DFT results

Compound & Space group & Functional & Result \\
\hline
YCo2SiAs & Fmm2, #42 & PBEsol+DMFT & maximum PM-phase persistent d-shell moment 0.343 Bohr magnetons; largest equal-time local magnetic moment of any d shell 1.395 Bohr magnetons; m*/m_band 1.595 \\
CuSnS3 & R-3, #148 & rVV10 & formation energy per atom -0.31 eV atom⁻¹ \\